First-principles data

Calculations on the reaction Zr-O + H2S → Zr-SH + H-O of one molecule with one Zr-O bond in amorphous ZrO₂ network (attack on Zr bonded to 7 O, cleaving one typical 2.13 Å bond to O that links 3 Zr, at 123° and 127° to that bond) with PBE0-D3(BJ) on r2SCAN+rVV10 geometries (remark: a learned potential made the glass; the molecule splits at another bond first; the attacked bond doesn't fully break) yield a theoretical gap of the cell at Γ (in the product) of 5.32 eV. Calculations on the decomposition of surface-bound CH₃CH to surface-bound CH₃C and hydrogen adatom on Ir(100) with optB88-vdW//rev-vdW-DF2 (remark: the same calculation in rev-vdW-DF2 missed its lab check) yield an activation barrier from the adsorbed reactant of 0.27 eV. With DFT-r2SCAN, we obtain for the B_{N}-C_{N} complex in h-BN [P6₃/mmc] (experimental lattice constants, q = -1) a Bader charge of B (one atom 2.7 Å from the defect's centre) of 1.11 e, a Bader charge of N (mean over 2 atoms 3.3 Å from the defect's centre) of -2.22 e, a Bader charge of N (mean over 2 atoms 3.4 Å from the defect's centre) of -2.23 e, a Bader charge of B (one atom 3.7 Å from the defect's centre) of 2.22 e, a Bader charge of N (mean over 2 atoms 3.7 Å from the defect's centre) of -2.21 e and a Bader charge of B (one atom 4.0 Å from the defect's centre) of 2.21 e. Calculations on Os on Hf's site in monoclinic HfO2 [P21/c] (charge +1, spin 3/2, about C1 symmetry, nucleus: O with 1 Os at 1.89 Å and 2 Hf at 2.11 to 2.20 Å, 1.89 Å from the atom with the most spin) with r2SCAN on HSE06 geometries yield a quadrupole coupling eQVzz/h of ¹⁷O of -4.22 MHz and a net spin on the atom (in its Voronoi cell) of 0.201 electrons. With rev-vdW-DF2//r2SCAN+rVV10, we obtain for the removal of one surface atom as RhI3(g) on clean Rh(111) surface after uptake of 12.1 I atoms/nm² (0.75 nm² slab cell) (remark: not checked against measurements; a rebuilt layer, which a real surface needn't reach; an upper bound; r2SCAN+rVV10's magnetism here may be an artefact) a removal energy (at the easiest site found, with any ligands taken from the surface) of 2.70 eV. With rev-vdW-DF2, we obtain for O/D0_23-ZrAl₃(110) (Al-terminated), with O as atoms (slab cell with a surface area of 1.47 nm²) (remark: not checked against measurements; the surface itself rearranges) a mean formation energy per adsorbate (21.1 per nm², against O2(g)) of -4.62 eV and a mean formation energy per adsorbate (21.8 per nm², against O2(g)) of -4.61 eV. With DFT-r2SCAN, we obtain for cleavage on the (0001) plane of Sb [R-3m] (A7 structure, cut between atomic planes 2.37 Å apart) a density of broken bonds of 18.4 per nm² and a longitudinal elastic stiffness along the plane's normal of 37 GPa. Calculations on HF/SnO₂(110) (rutile, 3.1 molecules nm⁻² adsorbed on the clean surface) (1.29 nm² slab cell) with r2SCAN+rVV10 (remark: sensitive to the slab's thickness) yield a mean Bader charge (added F bonded to 1 Sn) of -0.75 e and a mean F-Sn bond length (added F bonded to 1 Sn) of 1.961 Å.